DFT results

With SOGGA, we obtain for a neutral gallium monovacancy (site 3 of 5) in Ga12ZrSc3 (No. 123) (32 atoms per supercell) a density of states within about 0.4 eV of the Fermi energy of 0.369 states/eV per atom.

With DFT-LDA, we obtain for AlSr3O (No. 221) a density of states within about 0.4 eV of the Fermi energy of 0.690 states/eV per atom.

With r2SCAN meta-GGA, we obtain for a neutral gold-on-uranium antisite defect in Cu4AuU (No. 216) (24 atoms per supercell) (remark: not the ground state; doubtful: the cells may be in different spin or electronic states, so their differences needn't come from the stated change) a density of states within about 0.4 eV of the Fermi energy of 0.623 states/eV per atom, a spin polarization near the Fermi level of 37.73 %, a M_tot per cell of 7.164 μ_B and a max. atomic spin moment ms of 2.210 μ_B.

With r2SCAN meta-GGA, we obtain for germanium substituting for gallium in Ga2AgNb (No. 123) (site fraction 1/16) a density of states within about 0.4 eV of the Fermi energy of 0.306 states/eV per atom.

With r²SCAN+D3(BJ)-ATM, we obtain for zirconium substituting for molybdenum in Al2Mo3C (No. 213) (site fraction 1/12) a density of states within about 0.4 eV of the Fermi energy of 0.553 states/eV per atom.

With r2SCAN meta-GGA, we obtain for Sn substituting for In (11-fold site) in Cu2In3 (P-3m1) (1 in 18) a density of states within about 0.4 eV of the Fermi energy of 0.328 states/eV per atom.

With HSE06 hybrid DFT, we obtain for phosphorus substituting for silicon (site 1 of 8) in GeSi8C (No. 160) (site fraction 1/32) a density of states within about 0.4 eV of the Fermi energy of 0.055 states/eV per atom.

With DFT (PBEsol), we obtain for a neutral platinum monovacancy (next to 2 Au and 10 Pt) in AuPt3 (No. 47) (32 atoms per supercell) a density of states within about 0.4 eV of the Fermi energy of 1.183 states/eV per atom.